First-principles data

1. CuBiP2S6 monolayer with the CuInP2S6 prototype structure, with no polar displacement, on its own relaxed lattice: DFT-LDA (remark: not checked against measurements) total energy minus that of the polar form 197.89 meV per 10-atom cell